DFT results

With RPBE, we obtain for the neutral point defect v_C in rock-salt titanium carbide (32 atoms per supercell) a density of states within about 0.4 eV of the Fermi level of 0.232 states/eV per atom.

With GGA-PBE, we obtain for V2AlO4 [No. 141] (remark: doubtful) a density of states within about 0.4 eV of the Fermi level of 0.363 states/eV per atom.

With rSCAN, we obtain for TaSiC2 [No. 186] a density of states within about 0.4 eV of the Fermi level of 0.333 states/eV per atom.

Calculations on the point defect Mo_Ta (site 3 of 3) in Ta5NbC6 [No. 10] (1 out of 10) with GGA-PBE yield a density of states within about 0.4 eV of the Fermi level of 0.330 states/eV per atom.

Calculations on the point defect Mn_Co (4-fold site) in Sr2Co2O5 [No. 123] (x_Mn = 12.5%) with GGA-PBE yield a density of states within about 0.4 eV of the Fermi level of 0.528 states/eV per atom, a spin polarisation near the Fermi level of -70.25 %, a net spin moment of the cell of 22.98 μB and a largest spin moment on one atom of 3.454 μB.

With GGA-PBEsol, we obtain for HfCo4Al8 [No. 12] a density of states within about 0.4 eV of the Fermi level of 0.616 states/eV per atom.

Calculations on Sb substituting for Te in HfZrSe3Te [P3m1] (1 in 4) with rSCAN yield a density of states within about 0.4 eV of the Fermi level of 0.192 states/eV per atom.

With rev-vdW-DF2, we obtain for the neutral point defect v_Se (next to 1 Hf and 2 Sn) in HfSnSe2Te2 [No. 6] (24 atoms per supercell) a density of states within about 0.4 eV of the Fermi level of 0.303 states/eV per atom.